Simulation summary

Compound; Case; Method; Remark; Result
an O vacancy with added NH near the interface of amorphous HfO2 on amorphous In2O3; 1.3 Å into the amorphous In2O3 from interface 1; HSE06 hybrid DFT; "one site in one model; a nearby site is lower; a lower state of another sort isn't counted; a lower structure may be missing; the passivant doesn't stay bonded at the defect; the defect moves or rebonds away from this site; includes a wider rearrangement of the stack; an unsure charge correction; its depth differs with its charge; not checked against measurements"; "passivation reaction energy (negative if exothermic) exchanging atoms with N2 molecules and H2 molecules (Fermi level at mid-gap of amorphous In2O3) -2.31 eV; passivation reaction energy (negative if exothermic) from NH3, releasing H2 (Fermi level at mid-gap of amorphous In2O3) -1.20 eV"
Si dangling bond (backed by three O) with added NH2 near the interface of SiO2 on Si(110); z = 4.3 Å into amorphous SiO2, with z = 0 at interface 2; r2SCAN meta-GGA; "one site in one model; the site was built around H, so may be tight; a lower structure may be missing; not checked against measurements"; "passivation reaction energy (negative if exothermic) exchanging atoms with N2 molecules and H2 molecules (Fermi level at mid-gap of Si) -3.30 eV; passivation reaction energy (negative if exothermic) from NH3, releasing 1/2 H2 (Fermi level at mid-gap of Si) -2.31 eV"